DFT results

Ti on Hf's site in a stack of amorphous HfO2 between TiN(001) electrodes, 8.7 Å from the electrode's outer plane at interface 2, in the amorphous HfO2, at a site bonded to 6 O, 8.6×10¹³ per cm²
functional: HSE06
remark: one site in one model
defect charge state with E_F aligned to the electrode Fermi level: -1 e
number of electrons donated to the metal gate by the defect, Bader partitioning: -0.44
closest-neighbor bond length of the Ti atom, to O: 1.940 Å
atoms-in-molecules (AIM) net charge on the titanium atom: 2.10 e